Computed values

formula & space group & system & method & remark & result \\
\hline
beta-Si₃N₄ & P6₃/m & point defect P_Si, in the q = -1 charge state & r2SCAN & such values missed their lab check & average initial-state N 1s core-level shift (CLS, binding-energy scale) from pristine bulk for 2 atoms in the shell 1.6 Å from the defect center, lower in value of the shell's 2 environments -0.21 eV; N 1s BE shift vs. defect-free bulk in the initial-state approximation (single atom 1.6 Å from the defect centre, higher-valued of 2 environments at this distance) -0.14 eV; initial-state ΔBE(N 1s) vs. defect-free crystal (single atom at r = 2.5 Å from defect center) -2.92 eV; average initial-state Si 2p core-level shift (CLS, binding-energy scale) from pristine bulk for 4 atoms in the shell 2.9 Å from the defect center, lower in value of the shell's 2 environments -0.39 eV; mean Si 2p BE shift vs. defect-free bulk in the initial-state approximation (2 atoms 2.9 Å from the defect centre, higher-valued of 2 groups at this distance) -0.29 eV; initial-state ΔBE(N 1s) vs. defect-free crystal (single atom at r = 3.0 Å from defect center) -0.34 eV \\
wurtzite GaN & P6₃mc & point defect Si_Ga, in the q = +1 charge state & r2SCAN & such values missed their lab check & N 1s binding-energy shift from the defect-free crystal in the initial-state approximation (average of 4 atoms 1.8 Å from the defect center) 0.78 eV \\
2H-AlN & - & point defect C_Al, in the q = -1 charge state & r2SCAN & such values missed their lab check & average initial-state N 1s core-level shift (CLS, binding-energy scale) from pristine bulk for 2 atoms in the shell 1.6 Å from the defect center, lower in value of the shell's 2 environments 0.39 eV; N 1s BE shift vs. defect-free bulk in the initial-state approximation (single atom 1.6 Å from the defect centre, higher-valued of 2 environments at this distance) 0.55 eV; initial-state N 1s core-level binding-energy shift relative to the perfect crystal (single atom 2.9 Å from the defect center, lower value of the 2 inequivalent sites at that distance) -0.75 eV; mean N 1s BE shift vs. defect-free bulk in the initial-state approximation (2 atoms 2.9 Å from the defect centre, higher-valued of 2 groups at this distance) -0.53 eV; initial-state ΔBE(N 1s) vs. defect-free crystal (single atom at r = 3.1 Å from defect center) -2.07 eV; initial-state ΔBE(N 1s) vs. defect-free crystal (single atom at r = 3.5 Å from defect center) -0.61 eV \\